DFT results

α-cristobalite SiO2(101) with 4.9 NH2 per nm², band of the Si-N stretch of NH2 bonded to Si (3 modes per cell) at the reacting site before the step N-H* + Hf(NEtMe)4 → N-Hf(NEtMe)3* + HNEtMe, 1.6 nm² cell / DFT-PBEsol (remark: not checked against measurements; one of several forms of this termination; rough, from few k-points) / in-plane infrared intensity I_x + I_y per cell 75 km/mol
bare buckled-dimer Si(100)-p(2×2) surface, band of the C-H stretch of CH3 bonded to N (mixed with the antisymmetric C-H stretch of CH3 bonded to N; the higher in wavenumber of 2 such; one mode per cell) at the reacting site after the step HfCp(NMe2)3 → Hf(C5H5)(NMe2)2* + NMe2*, 1.2 nm² surface cell / rev-vdW-DF2 (remark: not checked against measurements; the product may have lower forms) / surface-normal component of the infrared intensity per cell 25 km/mol